Compound	Symmetry	Case	Theory	Remark	Result
InGaZnO4 (IGZO)	P2/m	zinc on the gallium site adjacent to a substitutional silicon impurity at the gallium site, ordered-cation model, N↑ − N↓ equivalent to 1 μB at q = +1 and 0 μB at q = 0	HISS	the carrier changes its orbital on the way; from an extrapolated curve; such barriers missed their lab check, and real ones can be far lower	ΔE_b for hole capture, q = 0 (classical, from potential energy curves along the configuration coordinate) 0.02 eV
monoclinic hafnia	-	substitutional tantalum impurity at the hafnium site adjacent to a substitutional indium impurity at the hafnium site, charge +1, spin 1/2, about C1 symmetry, nucleus: O with 1 Ta at 2.03 Å, 1 Hf at 2.04 Å and 1 In at 2.11 Å, 2.81 Å from the atom with the most spin	PBEsol on HSE06 geometries	-	isotropic ¹⁷O hyperfine constant A_iso -2.69 MHz; ¹⁷O anisotropic HFCC A_aniso (A∥ = A_iso + 2A_aniso) -5.41 MHz; quadrupolar coupling constant χ of oxygen-17 1.08 MHz; Voronoi atomic spin population ρ 0.033 electrons